Simulation summary

At the r2SCAN on r2SCAN+rVV10 geometries level, a surface Mo atom (bonded to 10 Mo, and to Ti and Br of the adsorbate; level with the adsorbate-free surface's top heavy atom; one of 4 alike) beside reacted TiBr4 (split into Br2Ti (on Mo) and 2 × Br (on Mo)) on pristine Mo(110) (surface coverage 0.89 nm⁻²) (remark: other products may be lower) shows a Bader charge on Mo in the ground state of -0.02 e, a Q_Bader of Mo (final state, incl. core-hole charge) of -0.47 e and a max–min spread in initial-state Mo 3d5/2 chemical shifts among like atoms of 0.29 eV.